N<sub>O</sub> (site 3 of 3) in orthorhombic hafnium(IV) oxide [P2<sub>1</sub>2<sub>1</sub>2] (12.5% N) was studied in GGA-PBEsol, where its calculated widest DOS gap near the Fermi level E<sub>F</sub> equals 2.024 eV and its calculated occupied-unoccupied gap equals 0.866 eV. As measured, undoped HfO2 (amorphous) has a band gap of 5.7 eV (electron energy loss spectroscopy).